compound; space group; case; experimental value; theory; result
rhombohedral Si₃GeO₈; R3̄; (0001) biaxial strain, ε = -1.5%; -; HSE06@PBE; computed band gap E_g 5.25 eV
2H-aluminum phosphide; -; -; AlP (F-43m): microindentation hardness 5.5 GPa; DFT (LDA); "C13 44.40 GPa; C33 181.4 GPa; C44 38.76 GPa; isotropic Poisson ratio (VRH) 0.272; H_V (empirical estimate) 7.203 GPa; longitudinal wave speed c_L in a polycrystal 7.955 km s⁻¹"